orthorhombic RbGa3O5(011) surface (Pna21)
functional: r²SCAN
γ_surf: 0.85 J/m2

monoclinic CsAgZrS3(110) surface (P21/m)
functional: r2SCAN+rVV10
γ_surf: 0.51 J/m2

orthorhombic HoErB8(201) surface (Cmmm)
functional: r2SCAN+rVV10
γ_surf: 2.36 J/m2

orthorhombic YHf2Au7(031) surface (Pmmn)
functional: r²SCAN
γ_surf: 1.27 J/m2

ZnSnSbP (Cc), (10-1) surface
functional: r2SCAN+rVV10
γ_surf: 0.68 J/m2

tetragonal Mg2RhCuSb2(110) surface (I-42d)
functional: r2SCAN+rVV10
γ_surf: 1.17 J/m2

Li2Te2O5 (P21), (011) surface
functional: r²SCAN
γ_surf: 0.29 J/m2

hexagonal LaNi4B(20-21) surface (P6/mmm), spin polarization neglected
functional: r²SCAN
γ_surf: 1.83 J/m2

hexagonal Ge6B7As6N7(0001) surface (P-6)
functional: r²SCAN
γ_surf: 0.03 J/m2

monoclinic (CO2)2(SO3) (P21), (10-3) facet
functional: r2SCAN+rVV10
γ_surf: 0.11 J/m2

triclinic BiNbO4(10-1) surface
functional: r²SCAN
γ_surf: 0.68 J/m2

rhombohedral Li3Ga5N6(02-21) surface (R3m)
functional: r²SCAN
remark: may be polar
γ_surf: 1.50 J/m2

half-Heusler YPtSb(111) surface
functional: r2SCAN+rVV10
remark: may be polar
γ_surf: 1.68 J/m2

Cu11Au7Si2 (P1), (1-10) surface
functional: r²SCAN
γ_surf: 1.21 J/m2

monoclinic W4BeB4(31-1) surface (C2/m)
functional: r²SCAN
γ_surf: 2.53 J/m2

triclinic (C3AsN3BrF7)(C3AsN3F8)3(100) surface (P1)
functional: r2SCAN+rVV10
γ_surf: 0.11 J/m2